Simulation summary

At the HSE06 hybrid DFT level, Rb3LaCe2Te6 (C2/m, #12) shows a theoretical least direct gap of 2.64 eV.
At the r2SCAN + SOC level, Y2SiO4(CO3) (P-1, #2) shows a r2SCAN gap with the coupling of 5.58 eV.
At the r2SCAN meta-GGA level, LiYb2Fe2N3 (C2/c, #15) shows a field gradient Vzz (Li) of -0.33 ×10²¹ V/m², a field gradient's asymmetry (Li) of 0.18, a quadrupole coupling size (Li) of 0.316 MHz, a highest NQR line (Li) of 0.159 MHz, a field gradient Vzz (Fe) of 8.28 ×10²¹ V/m² and a field gradient's asymmetry (Fe) of 0.72.
At the r2SCAN shifted to the HSE06 gap level, Li4IrO5 (I4/m, #87) shows a refractive index at 589 nm (across c) of 3.95 and a refractive index at 589 nm (along c) of 3.76.